First-principles data

## AbC AbC-stacked parallel CdCl₂-on-SnSe₂ heterobilayer, sites lettered from the bottom, anions in capitals, strained to a common lattice
HSE06-D3(BJ) on r2SCAN+rVV10 geometries results
remark: not checked against measurements
potential step ΔV (upper minus lower vacuum): 69.8 mV